DFT results

ordered Ga0.25Al0.75 (C2/m, No. 12), B incorporated on the Ga sublattice, 1/9 substitution by PET-OMat-S (machine-learned potential) => substitution energy 1.75 eV
hexagonal diamond Si (P63/mmc, No. 194) by BLYP => calculated smallest direct gap 1.177 eV; vs experiment: Si (phase not stated): smallest direct gap = 3.4 eV (4.2 K, at Γ point)
Pb2CGe (R3m, No. 160) by PET-OMat-S (machine-learned potential) => formation energy 0.44 eV per atom
ordered ZnSe0.5Te0.5(11-20) surface (R3m, No. 160), thickness t = 4.1 Å by GLLB-SC => calculated band gap 4.06 eV; vs experiment: bulk ZnSe0.5Te0.5 (alloy, F-43m): band gap = 2.12 eV
ordered Mg0.75Zn0.25O (Pm-3m, No. 221) by DFT-PBEsol => formation energy -2.47 eV per atom
fluorite-type CoSi2 (Fm-3m, No. 225), neutral Si vacancy, cell size N_atoms = 24 by BLYP => density of states within about 0.4 eV of the Fermi level 0.437 states/eV per atom
SnHfSe4(001) surface (I41/a, No. 88), thickness t = 13.7 Å by DFT (LDA) => work function 5.95 eV
ordered Cd0.4Hg0.6Se0.2Te0.8(100) surface (Imm2, No. 44), thickness t = 6.8 Å by MACE-MPA-0 (machine-learned potential) => surface energy 0.13 J/m²
B3N2P (P3m1, No. 156), neutral B vacancy (next to 3 N), 24-site supercell, all Δμ = 0 relative to the elemental phases by optB86b-vdW (remark: doubtful: it includes the strain energy of another functional's geometry) => formation energy 3.05 eV
ZrTiSi2 (Pmn21), (100) surface, 3.7 Å film by DFT (LDA) (remark: doubtful: it includes the strain energy of another functional's geometry) => surface energy 2.25 J/m²
ScInN2 (R-3m) by MACE-MPA-0+D3(BJ) (machine-learned potential) => volume 12.0 Å³ per atom
Al2GaScO6 (R3, No. 146), neutral Ga vacancy, 40-site supercell, all Δμ = 0 relative to the elemental phases by DFT-PBEsol => formation energy 8.82 eV
ZnCdTe2 (P-4m2) by DFT (LDA) => calculated band gap 0.82 eV
anti-CdI2-type Ti2O(10-10) surface (P-3m1, No. 164), thickness t = 7.7 Å by DFT-PBE => density of states within about 0.2 eV of the Fermi level 1.473 states/eV per atom
RhRu3(010) surface (Pmmn, No. 59), thickness t = 8.6 Å by DFT-PBE => surface energy 2.49 J/m²
β-Ge3N4 by GLLB-SC => calculated band gap 3.42 eV